1. NaSrLaH6 [P3]: DFT-r2SCAN electrons per atom (filled shells, La 5d) 2.0, band centre from the valence band top (filled shells, La 5d) -1.11 eV, electrons per atom (filled shells, La 4f) 0.1, band centre from the valence band top (filled shells, La 4f) -0.74 eV, electrons per atom (filled shells, H 1s) 1.4, band centre from the valence band top (filled shells, H 1s) -1.05 eV
2. Ru2Re(NH3)10Cl10 [C2/m]: r2SCAN+rVV10 sizes of spin moments (with spin-orbit coupling, Ru) 0.66 μB, sizes of spin moments (with spin-orbit coupling, Re) 1.76 μB
3. BaSbTe3 [P2_12_12_1]: r2SCAN+rVV10 elastic constant (C44) 16.3 GPa, elastic constant (C55) 32.6 GPa, elastic constant (C66) 16.0 GPa
4. Hf2ZrTi3N6 [C2/m]: DFT-r2SCAN states at Fermi level with spin-orbit coupling 0.38 per eV per atom, cohesive energy with spin-orbit coupling 6.91 eV/atom
5. YBiPdSe3 [Cmcm]: r2SCAN+rVV10 interband ε2 (3 eV) 12, interband ε2 (5 eV) 8.8
6. Fr2RbZnF6 [Fm-3m]: DFT-r2SCAN volume 20 Å³ per atom
7. Ba2Pt6SiP [R-3m]: DFT-r2SCAN electrons per atom (filled shells, P 3p) 3.8, band centre from the Fermi level (filled shells, P 3p) -5.36 eV
8. Cs2AgPdF6 [Fm-3m]: DFT-r2SCAN states at the Fermi level 0.15 per eV per atom
9. CsMnPuF6 [P312]: r2SCAN+U site moments (Mn) 4.27 μB, site moments (Pu) -4.37 μB, site moments (F) 0.03 μB
10. RbCuCoSe3 [P2_1/m]: DFT-r2SCAN resistivity times mean free path along worst axis 639 ×10⁻¹⁶ Ω m²
11. RbCrSnSe4 [Pm]: r2SCAN+rVV10 elastic constant (C46) -2.1 GPa
12. Fr3RhCl6 [C2/m]: r2SCAN+SOC valence spin splitting 0.00 meV, valence spin splitting coefficient α 0.00 eV Å, conduction spin splitting 0.00 meV, conduction spin splitting coefficient α 0.00 eV Å